Calculated properties

[RPBE on r2SCAN geometries] SiO₂ (amorphous, 1.4 free OH/nm²), one impact of a neutral 25 eV Ar atom, incident along the normal, on a line that passes 0.34 Å from O 0.6 Å below the top and 1.46 Å from Si 1.2 Å below the top, slab at 0 K, at the moment of the greatest force on the projectile (remark: not checked against measurements; one trajectory, not a mean; a learned potential made the glass): potential energy (relative to the slab at rest and the projectile far away) = 9.35 eV
[PBEsol on r2SCAN geometries] bare W(100), one impact of a neutral 25 eV He atom, incident along the normal, on a line that passes 0.35 Å from W 1.5 Å below the top and 1.87 Å from W 3.1 Å below the top, slab at 0 K, at the moment of the greatest force on the projectile (remark: not checked against measurements; one trajectory, not a mean): potential energy (relative to the slab at rest and the projectile far away) = 21.10 eV
[PBEsol on r2SCAN geometries] adsorbate-free Cu(111), one impact of a neutral 5 eV H atom, at normal incidence, aiming point 0.1 Å from the highest Cu atom, line of incidence 0.10 Å from surface Cu and 1.36 Å from Cu at a depth of 2.1 Å, substrate at 0 K, when the force on the projectile peaks (remark: not checked against measurements; one trajectory, not a mean; leaves out the loss to the electrons, which may be larger): potential energy (relative to the slab at rest and the projectile far away) = 4.66 eV
[r2SCAN+rVV10 on r2SCAN geometries] adsorbate-free Pt(111), one impact of a neutral 4 eV Xe atom, target at 0 K, bombarded at 45° to the normal, line of incidence 1.71 and 0.47 Å from two Pt atoms in the top surface plane, when the incident particle experiences the largest force (remark: not checked against measurements; one trajectory, not a mean): potential energy (relative to the slab at rest and the projectile far away) = 1.13 eV
[HSE06 on r2SCAN geometries] adsorbate-free buckled-dimer Si(100)-p(2×2) surface, one impact of a neutral 25 eV He atom, incident along the normal, on a line that passes 1.79 Å from Si at the top and 0.84 Å from Si 1.4 Å below the top, slab at 0 K, at the moment of the greatest force on the projectile (remark: not checked against measurements; one trajectory, not a mean): potential energy (relative to the slab at rest and the projectile far away) = 17.11 eV
[PBEsol on r2SCAN geometries] bare Mo(110), one impact of a neutral 25 eV H atom, incident along the normal, aimed at a point 0.1 Å from the highest Mo atom, on a line that passes 0.10 Å from Mo at the top and 1.47 Å from Mo 2.1 Å below the top, slab at 0 K, at the moment of the greatest force on the projectile (remark: not checked against measurements; one trajectory, not a mean; leaves out the loss to the electrons, which may be larger): potential energy (relative to the slab at rest and the projectile far away) = 24.54 eV
[r2SCAN+rVV10 on r2SCAN geometries] adsorbate-free Ru(0001), one impact of a neutral 25 eV Ar atom, incident along the normal, aimed at a point 0.1 Å from the middle of the widest gap between the top atoms, on a line that passes 1.46 Å from Ru at the top and 1.58 Å from Ru at the top, slab at 0 K, at the moment of the greatest force on the projectile (remark: not checked against measurements; one trajectory, not a mean): potential energy (relative to the slab at rest and the projectile far away) = 14.58 eV
[r2SCAN] graphite(0001), one impact of a neutral 56 eV Ar atom, incident along the normal, aimed at a point 0.1 Å from the middle of the widest gap between the top atoms, on a line that passes 1.32 Å from C at the top and 1.36 Å from C at the top, slab at 0 K, at the moment of the greatest force on the projectile (remark: not checked against measurements; one trajectory, not a mean): potential energy (relative to the slab at rest and the projectile far away) = 23.05 eV
[r2SCAN] monolayer of MoS2, one impact of a neutral 25 eV Ar atom, incident along the normal, on a line that passes 1.44 Å from S at the top and 1.89 Å from S at the top, slab at 0 K, at the moment of the greatest force on the projectile (remark: not checked against measurements; one trajectory, not a mean): potential energy (relative to the slab at rest and the projectile far away) = 10.26 eV
[r2SCAN] adsorbate-free buckled-dimer Ge(100)-p(2×2) surface, one impact of a neutral 25 eV Ar atom, incident along the normal, on a line that passes 0.78 Å from Ge 3.0 Å below the top and 1.28 Å from Ge 4.4 Å below the top, slab at 0 K, at the moment of the greatest force on the projectile (remark: not checked against measurements; one trajectory, not a mean): potential energy (relative to the slab at rest and the projectile far away) = 13.42 eV
[r2SCAN] fluorinated monoclinic HfO2(-111), with 18.3 F per nm², one impact of a neutral 35 eV Ar atom, incident along the normal, aimed at a point 0.1 Å from the highest Hf atom, on a line that passes 0.54 Å from F 1.8 Å above the top and 0.10 Å from Hf at the top, slab at 0 K, at the moment of the greatest force on the projectile (remark: not checked against measurements; one trajectory, not a mean): potential energy (relative to the slab at rest and the projectile far away) = 12.17 eV
[r2SCAN] Si₀.₅Ge₀.₅(100)-2×1 passivated with one chlorine atom per dimer atom, one impact of a neutral 25 eV Ar atom, incident along the normal, on a line that passes 0.53 Å from Cl 2.0 Å above the top and 1.22 Å from Ge at the top, slab at 0 K, at the moment of the greatest force on the projectile (remark: not checked against measurements; one trajectory, not a mean): potential energy (relative to the slab at rest and the projectile far away) = 12.61 eV